| Compound | Space group | Theory | Result |
|---|---|---|---|
| FeVAsO6 | P42nm | r2SCAN+U | shortest As–O distance 1.83 Å; shortest V–O distance 1.91 Å; shortest Fe–O distance 1.97 Å |
| TaVMo | P4/nmm | DFT (r2SCAN) | L* 81; a* (CIELAB colour) 0.00; b* value 3; chroma C* 3 |
| Ba2Pd3InSn4 | P-4m2 | DFT (r2SCAN) | plasma frequency ωp 4.34 eV; √⟨v_F²⟩ 6.62 ×10⁵ m/s; ρ0λ product 17.7 ×10⁻¹⁶ Ω m²; minimum unscreened plasma frequency 3.01 eV; largest intraband plasma frequency 4.87 eV; resistivity × MFP along the best axis 14.1 ×10⁻¹⁶ Ω m² |
| Ti2ZnAl | P4/mmm | DFT (r2SCAN) | total magnetic moment per atom 0.5 μB per atom |
| IrPTe | Pca21 | DFT (r2SCAN) | calculated smallest direct gap including spin–orbit coupling (SOC) 1.55 eV |
| FeRhPt2 | P4/mmm | DFT (r2SCAN) | average Bader volume of Fe 9.9 Å³; average Bader volume of Rh 13.9 Å³; average Bader volume of Pt 16.8 Å³ |
| La2Ni3IrSb4 | P-4m2 | DFT (r2SCAN) | density 9.10 g/cm^3 |
| CsInI4 | P21/c | r2SCAN+rVV10 | me* 0.84 m₀ |